Calculations on orthorhombic NbRh6In5 in Cmmm, #65 with r2SCAN yield an unscreened plasma energy of the conduction electrons of 3.63 eV, a minimum unscreened plasma energy over polarizations of 2.14 eV, a lowest plasmon energy of 12.29 eV, a solar absorptance of an opaque sample of 45 %, a visible light transmittance of a 10 nm film of 18 % and a width of the photon-energy range with hyperbolic dispersion of 0.06 eV. With r2SCAN, we obtain for tetragonal YCrMnSi2 in I-4m2, #119 an unscreened plasma energy of the conduction electrons of 2.26 eV, a minimum unscreened plasma energy over polarizations of 2.20 eV, a lowest plasmon energy of 16.70 eV, a solar absorptance of an opaque sample of 52 %, a visible light transmittance of a 10 nm film of 23 % and a width of the photon-energy range with hyperbolic dispersion of 0.00 eV. Calculations on tetragonal Pd9Ga2Sn in P4/mmm, #123 with r2SCAN yield an unscreened plasma energy of the conduction electrons of 4.26 eV, a minimum unscreened plasma energy over polarizations of 4.14 eV, a plasmonic quality factor −ε_1/ε_2 at 633 nm of 0.18, a solar absorptance of an opaque sample of 38 %, a visible light transmittance of a 10 nm film of 15 % and a width of the photon-energy range with hyperbolic dispersion of 0.00 eV. Calculations on orthorhombic SrMgCuZn2 in Imm2, #44 with r2SCAN yield an unscreened plasma energy of the conduction electrons of 6.06 eV, a minimum unscreened plasma energy over polarizations of 5.74 eV, a lowest plasmon energy of 10.96 eV, a plasmonic quality factor −ε_1/ε_2 at 633 nm of 2.3, a solar absorptance of an opaque sample of 23 % and a visible light transmittance of a 10 nm film of 43 %. Calculations on TmS in Fm-3m with r2SCAN yield an unscreened plasma energy of the conduction electrons of 7.35 eV, a lowest plasmon energy of 3.28 eV, a photon-energy span of the clear window above the plasmon of 0.00 eV, a plasmonic quality factor −ε_1/ε_2 at 633 nm of 4.7, a solar absorptance of an opaque sample of 17 % and a visible light transmittance of a 10 nm film of 73 %. Calculations on rhombohedral SrLa3Al8 in R3m, #160 with r2SCAN yield an unscreened plasma energy of the conduction electrons of 3.36 eV, a minimum unscreened plasma energy over polarizations of 3.22 eV, a lowest plasmon energy of 12.93 eV, a plasmonic quality factor −ε_1/ε_2 at 633 nm of 0.17, a solar absorptance of an opaque sample of 36 % and a visible light transmittance of a 10 nm film of 19 %. Calculations on monoclinic Pd4PtBi2 in C2/m, #12 with r2SCAN yield an unscreened plasma energy of the conduction electrons of 4.29 eV, a minimum unscreened plasma energy over polarizations of 3.65 eV, a plasmonic quality factor −ε_1/ε_2 at 633 nm of 0.26, a solar absorptance of an opaque sample of 37 %, a visible light transmittance of a 10 nm film of 23 % and a width of the photon-energy range with hyperbolic dispersion of 0.00 eV. With r2SCAN, we obtain for monoclinic Hf4Ni2Al5 in P2/m, #10 an unscreened plasma energy of the conduction electrons of 3.44 eV, a minimum unscreened plasma energy over polarizations of 2.79 eV, a lowest plasmon energy of 16.64 eV, a solar absorptance of an opaque sample of 42 %, a visible light transmittance of a 10 nm film of 20 % and a width of the photon-energy range with hyperbolic dispersion of 0.00 eV. Calculations on monoclinic La2Mg3Rh2 in C2/m, #12 with r2SCAN yield an unscreened plasma energy of the conduction electrons of 3.17 eV, a minimum unscreened plasma energy over polarizations of 2.88 eV, a lowest plasmon energy of 11.47 eV, a plasmonic quality factor −ε_1/ε_2 at 633 nm of 0.02, a solar absorptance of an opaque sample of 42 % and a visible light transmittance of a 10 nm film of 24 %. With r2SCAN, we obtain for RhIrCuGa in F-43m an unscreened plasma energy of the conduction electrons of 6.16 eV, a lowest plasmon energy of 20.54 eV, a plasmonic quality factor −ε_1/ε_2 at 633 nm of 0.05, a solar absorptance of an opaque sample of 38 %, a visible light transmittance of a 10 nm film of 26 % and an average interband ε₂ between 800 and 2500 nm of 25. With r2SCAN, we obtain for orthorhombic ordered Mg0.2Zn0.8 in Cmcm, #63 an unscreened plasma energy of the conduction electrons of 7.19 eV, a minimum unscreened plasma energy over polarizations of 5.70 eV, a lowest plasmon energy of 12.28 eV, a plasmonic quality factor −ε_1/ε_2 at 633 nm of 1.2, a solar absorptance of an opaque sample of 16 % and a visible light transmittance of a 10 nm film of 11 %. With r2SCAN, we obtain for tetragonal Sc3RuPt2 in P4/mmm, #123 an unscreened plasma energy of the conduction electrons of 4.95 eV, a minimum unscreened plasma energy over polarizations of 3.90 eV, a lowest plasmon energy of 11.87 eV, a plasmonic quality factor −ε_1/ε_2 at 633 nm of 0.59, a solar absorptance of an opaque sample of 40 % and a visible light transmittance of a 10 nm film of 41 %. With r2SCAN+rVV10, we obtain for monoclinic TlHfH2Cl8 in C2/m, #12 an unscreened plasma energy of the conduction electrons of 1.78 eV, a minimum unscreened plasma energy over polarizations of 0.10 eV, a lowest plasmon energy of 1.50 eV, an interband transition threshold of 3.57 eV, a photon-energy span of the clear window above the plasmon of 2.07 eV and a solar absorptance of an opaque sample of 82 %. With r2SCAN, we obtain for orthorhombic CePtAl in Pnma, #62 an unscreened plasma energy of the conduction electrons of 2.43 eV, a minimum unscreened plasma energy over polarizations of 2.13 eV, a lowest plasmon energy of 14.42 eV, a plasmonic quality factor −ε_1/ε_2 at 633 nm of 0.09, a solar absorptance of an opaque sample of 42 % and a visible light transmittance of a 10 nm film of 27 %. Calculations on tetragonal Pd4Au3Sb in I4/mmm, #139 with r2SCAN yield an unscreened plasma energy of the conduction electrons of 5.42 eV, a minimum unscreened plasma energy over polarizations of 4.70 eV, a plasmonic quality factor −ε_1/ε_2 at 633 nm of 0.28, a solar absorptance of an opaque sample of 37 %, a visible light transmittance of a 10 nm film of 26 % and a width of the photon-energy range with hyperbolic dispersion of 0.00 eV. With r2SCAN, we obtain for ScRuPdAl in F-43m an unscreened plasma energy of the conduction electrons of 2.77 eV, a solar absorptance of an opaque sample of 44 %, a visible light transmittance of a 10 nm film of 32 % and an average interband ε₂ between 800 and 2500 nm of 49.